Calculated properties

PBEsol0 run on BeSiAs2 (Pmn21) finished: computed band gap = 1.6 eV
HSE06 run on triclinic BaGe7As6P6 (P-1) finished: computed band gap = 1.4 eV
HSE06 run on monoclinic Al7Ag4 (C2/m) finished: computed band gap = 0.0 eV
r2SCAN run on hexagonal CrMoW2N4 (P-6m2), (11-20) face, film thickness 7.0 Å finished: computed band gap = 0.0 eV
rev-vdW-DF2 run on cubic ZnCa (Pm-3m), (110) face, film thickness 20.4 Å finished: computed band gap = 0.0 eV
PBEsol run on rhombohedral Al4PtCo2Ru (R-3m) finished: computed band gap = 0.0 eV
HISS run on trigonal Al5Co (P-3m1), (11-20) face, film thickness 8.4 Å finished: computed band gap = 0.0 eV
LAK run on monoclinic ZnMgSiO4 (Cm) finished: computed band gap = 3.2 eV
PBEsol run on tetragonal UPTe (I4/mmm), (100) face, film thickness 6.0 Å finished: computed band gap = 0.0 eV
HLE17 run on tetragonal HfPb2Ba4O8 (I4/mmm) finished: computed band gap = 2.7 eV
optB88-vdW run on monoclinic BiFeSc4 (C2/c), (010) face, film thickness 12.4 Å finished: computed band gap = 0.0 eV
r2SCAN+D3(BJ) run on Sc2V2O7 (C2/m) (remark: doubtful: the cells may differ in a second way, such as a distortion that only some of them made, so their differences needn't come from the stated change) finished: computed band gap = 0.5 eV
HSE06 run on NaNiO2 (Pmmn), (010) surface, 11.3 Å film finished: computed band gap = 0.0 eV
HSEsol run on orthorhombic CoZr3Ge2 (Pnma) finished: computed band gap = 0.0 eV
r2SCAN run on trigonal Ga2Co2Ge (P-3m1), (10-10) face, film thickness 6.8 Å finished: computed band gap = 0.0 eV
HSE06 run on LiSrAs (Pnma), (010) surface, 4.5 Å film finished: computed band gap = 1.0 eV